First-principles data

DFT (PBEsol) gives the Ag impurity on the (111) surface of nickel (Ni) [Fm$\bar{3}$m] (non-reconstructed (557) slab, (100)-type close-packed steps, terraces 12.0 Å across, Ag_ad in a terrace hcp site, line density 1/(7.3 Å) parallel to the step) (remark: not checked against measurements; on a coarse k-mesh) an energy relative to the most stable adatom site on the terrace of 0.01 eV.
DFT (PBEsol) predicts that the Si impurity on the (0001) surface of elemental ruthenium (Ru) [P6$_{3}$/mmc] ((01$\bar{1}$9) vicinal, no reconstruction, terraces averaging 10.5 Å in width separated by alternating A- and B-type steps, for the close-packed A-step with a square microfacet, coverage of one Si per 8.1 Å of step, Si adatom in a threefold fcc hollow of the terrace) (remark: not checked against measurements; on a coarse k-mesh) has an energy relative to the most stable adatom site on the terrace of 0.32 eV.
DFT (PBEsol) gives the Mn impurity on the (111) surface of copper (Cu) [Fm$\bar{3}$m] (non-reconstructed (557) slab, (100)-type close-packed steps, terraces 12.4 Å across, Mn_ad in a terrace hcp site, line density 1/(7.6 Å) parallel to the step) (remark: not checked against measurements; on a coarse k-mesh) an energy relative to the most stable adatom site on the terrace of 0.00 eV.
DFT (PBEsol) gives the In impurity on the (111) surface of palladium (Pd) [Fm$\bar{3}$m] (unreconstructed vicinal (332) surface, close-packed B-type steps (triangular microfacet), terrace width 12.7 Å, In adatom in an fcc hollow site on the terrace, one per 8.2 Å of step length) (remark: not checked against measurements; on a coarse k-mesh) an energy relative to the most stable adatom site on the terrace of 0.03 eV.